{"formula": "ferrous chloride", "sg": "R-3m", "case": "nanosheet, number of layers: 3", "xc": "DFT-LDA", "work function [eV]": 5.55}